{"formula": "4H-SiC", "case": "Zn interstitial migration, path: the lowest for long-range travel within one plane, charge 0", "xc": "DFT (PBEsol)", "remark": "a rival form or path lies close; not checked against measurements", "pressure derivative of the migration barrier, dE_m/dP [Å3]": -1.5, "dE_m/dε for in-plane biaxial strain, (001) plane (ε > 0 in tension) [meV/%]": 60, "lowest (signed) strain coefficient of the migration energy among orientations, under uniaxial tension along [100] [meV/%]": 5, "max. dE_m/dε over orientations (uniaxial stress ∥ [100], tensile ε > 0) [meV/%]": 61}
{"formula": "rock salt TiN", "sg": "Fm-3m, No. 225", "case": "diffusion of the S_N-V_N complex, path: the lowest for long-range travel", "xc": "RPBE", "remark": "a rival form or path lies close; not checked against measurements", "pressure derivative of the migration barrier, dE_m/dP [Å3]": 3.4, "lowest slope of migration energy vs. tensile biaxial strain in the (001) plane among hop orientations [meV/%]": -313, "strain derivative of the migration barrier for biaxial strain in the (001) plane (tensile positive), maximum over orientations [meV/%]": 27, "lowest (signed) strain coefficient of the migration energy among orientations, under uniaxial tension along [100] [meV/%]": -128, "max. dE_m/dε over orientations (uniaxial stress ∥ [100], tensile ε > 0) [meV/%]": 150}